Simulation summary

We ran AM05 on MnFe₃ in P4/mmm and found that its net magnetization is 1.80 μB per atom.

When B2 MnPd (+1% equibiaxial strain in (001)) is calculated with SCAN, the net magnetization is 0.00 μB per atom.

When CrSe2 in P-3m1 (+2% uniaxial strain along [11-20]) is calculated with DFT (LDA), the net magnetization is 0.75 μB per atom.

When Sc₂HfCoB₄ in C2/m is calculated with DFT-PBE, the net magnetization is 0.00 μB per atom.

When Ba₂NiSbO₆ in Fm-3m is calculated with PBE+U, the net magnetization is 0.30 μB per atom.

When Mn₃O₄ in Fd-3m is calculated with DFT-PBEsol, the net magnetization is 1.29 μB per atom. In experiments on Mn3O4 (spinel), the saturation moment per atom is 0.264 μB (4 K).

We ran DFT-PBE on ScRuNi₂O₆ in R3 (fixed ScRuFe₂O₆ cell) and found that its net magnetization is 0.12 μB per atom.

When VMoSSe₃ in P3m1 (fixed WMoSSe₃ cell) is calculated with rVV10, the net magnetization is 0.16 μB per atom.